Within r2SCAN+rVV10, tetragonal Ba3PbCl4F4 (110) (P4mm, no. 99) is found to have an E_surf of 0.74 J m-2.
Sc3SbSe2 (C2/c) (wavelength: 633, thickness: 10) was studied in DFT-PBEsol, where its mean absorption cross section per unit volume of a small sphere in water at wavelengths from 400 to 700 nm equals 16.4 μm² per μm³, its mean absorption cross section per unit volume of a small sphere in water at wavelengths from 700 to 1350 nm equals 12.9 μm² per μm³ and its imaginary part of the interband dielectric function averaged over 800–2500 nm equals 9.5.
Within PBEsol with the coupling to phonons, tetragonal barium niobium sulfide (Ba3Nb2S7) (I4/mmm, no. 139) is found to have a linear specific heat coefficient of 8.00 mJ/(mol K²).
Within DFT-HSE06, orthorhombic gallium tin sulfide (Ga2Sn2S5) (Pna21, no. 33) is found to have an n-type Fermi surface complexity factor Nv*K* from HSE06 of 2.9, a me* (HSE06, lightest direction) of 0.33 m₀, a maximum eigenvalue of the electron effective mass tensor at the HSE06 level of 2.81 m₀, a HSE06 minimum direct CB1–CB2 splitting near the CBM of 0.02 eV, an assured n-type complexity factor calculated with the HSE06 hybrid functional of 2.9 and an assured m*_DOS,e (HSE06) of 1.08 m₀.
orthorhombic lanthanum aluminum sulfide (La3AlS6) (Cmc21, no. 36) was studied in r2SCAN+rVV10, where its atomic volume equals 25.9 Å3/atom.
orthorhombic calcium tin arsenide (Ca5Sn2As6) (Pbam, no. 55) was studied in DFT-HSE06, where its calculated minimum direct energy gap equals 0.90 eV.
Ag2TeO3 (P21/c) was studied in DFT-HSE06, where its net magnetic moment μ equals 0.00 μB per atom.
BeSe (P63/mmc) was studied in r2SCAN+rVV10, where its heat of formation equals -0.40 eV atom⁻¹.
Within r2SCANh, of the electrons alone, at long wavelengths, tetragonal zirconium titanium oxide (Zr3TiO8) (I-42m, no. 121) is found to have a refractive index anisotropy (Δn) of 0.127 and a refractive index n of 2.229.
Within r2SCAN+rVV10, orthorhombic Sr-Pt-In compound SrPtIn4 (Cmcm, no. 63) is found to have a net magnetic moment μ of 0.00 μB per atom.
Within DFT-r2SCAN, tetragonal Ti-Zn-Al compound TiZnAl2 (P4/mmm, no. 123) is found to have a ρph(300 K) along the best-conducting direction (r2SCAN, SOC-corrected where applicable) of 5.96 μΩ-cm.
Within r2SCAN+rVV10, BaPdIn3 (I4mm) is found to have a mass density of 7.33 g cm⁻³, an energy relative to competing phases of 14 meV per atom, an atomization energy per atom of 3.53 eV atom⁻¹ and a total DOS at the Fermi energy of 0.49 per eV per atom.
TlBrF (P4/mbm) (temperature: 300) was studied in Boltzmann equation in r2SCAN, where its average phonon linewidth-to-frequency ratio at room temperature from the Boltzmann transport equation with r2SCAN equals 21.33 %.
hexagonal titanium palladium carbide (Ti3PdC2) (P63/mmc, no. 194) was studied in DFT-r2SCAN, where its calculated Eg equals 0.00 eV.
Within r2SCAN+rVV10, orthorhombic Ba-Ir-In compound BaIrIn2 (041) (Cmcm, no. 63) is found to have a WF of 3.21 eV.
tetragonal In2GeS (I-42d, no. 122) was studied in r2SCAN+rVV10, where its κL along a at room temperature (BTE, r2SCAN) equals 8.62 W/m-K, its κL along b at room temperature (r2SCAN, phonon BTE) equals 8.62 W/m-K, its c-axis κ_lat at room temperature from first-principles Boltzmann transport (r²SCAN) equals 7.99 W/m-K, its phonon mean free path at which the normalized cumulative κL reaches 0.5 (BTE with r2SCAN, T = 300 K) equals 117.1 nm, its r2SCAN-BTE orientationally averaged lattice thermal conductivity at room temperature in the isotopically pure limit equals 8.52 W/m-K and its four-phonon (4ph) share of scattering among the phonons responsible for heat transport at room temperature from the Peierls–Boltzmann equation in r2SCAN equals 23.0 %.